cubic Sc$_7$TiP$_8$ in Fm$\bar{3}$m by r2SCAN → shear modulus 74 GPa, Young's modulus 180 GPa
LiTa4Se8 in C2/m by r2SCAN+rVV10 → shear modulus 35 GPa, Young's modulus 87 GPa